Calculated properties

We ran ωB97X-D3(BJ) on the post-reactive complex for NbBr₅ + Zn(C₂H₅)₂ → Nb(C₂H₅)Br₄ + Zn(C₂H₅)Br (ligand exchange, gas phase) (singlet spin state) and found that its Nb-Br distance (bond that the reaction breaks) is 2.73 Å, its Nb-Br Mayer bond order (bond that the reaction breaks) is 0.67, its Zn-C distance (bond that the reaction breaks) is 4.22 Å, its Zn-C Mayer bond order (bond that the reaction breaks) is 0.00, its Nb-C distance (bond that the reaction forms) is 2.15 Å and its Nb-C Mayer bond order (bond that the reaction forms) is 1.09.
When NbBr₅ + SiCl₂ → Nb(SiBrCl₂)Br₄ (insertion, gas phase) is calculated with ωB97X-D3(BJ), the Nb-Br distance (reacting bond in the first reactant) is 2.45 Å, the Nb-Br Mayer bond order (reacting bond in the first reactant) is 1.16 and the Hirshfeld charge on the Nb in the first reactant is 0.61 e.
We ran ωB97X-D3(BJ) on the TS of the protolysis NbBr₅(g) + HI(g) → NbBr₄I(g) + HBr(g) (singlet PES) and found that its Nb-Br distance (breaking bond) is 2.71 Å, its Nb-Br Mayer bond order (breaking bond) is 0.70, its H-I distance (breaking bond) is 1.83 Å, its H-I Mayer bond order (breaking bond) is 0.51, its Nb-I distance (forming bond) is 2.92 Å and its Nb-I Mayer bond order (forming bond) is 0.72.
When the bimolecular gas-phase exchange NbBr₅ + AlH(CH₃)₂ → NbHBr₄ + Al(CH₃)₂Br is calculated with ωB97X-D3(BJ), the Nb-Br distance (reacting bond in the first reactant) is 2.45 Å, the Nb-Br Mayer bond order (reacting bond in the first reactant) is 1.16, the Hirshfeld charge on the Nb in the first reactant is 0.61 e, the Al-H distance (reacting bond in the second reactant) is 1.59 Å, the Al-H Mayer bond order (reacting bond in the second reactant) is 0.94 and the Hirshfeld charge on the Al in the second reactant is 0.55 e.